We ran DFT (r2SCAN) on SrLuAgSe3 (space group Cmcm) and found that its volume is 25 Å³/atom.
When MgCd2STe2 (space group C2) is calculated with DFT (r2SCAN), the volume is 28 Å³/atom.
When Bi2Se2IBr (space group Pm) (+0.8% uniaxial deformation along [001]) is calculated with rVV10, the volume is 34 Å³/atom.
We ran DFT (PBEsol) on CoPdW (space group Cmcm) and found that its volume is 13 Å³/atom.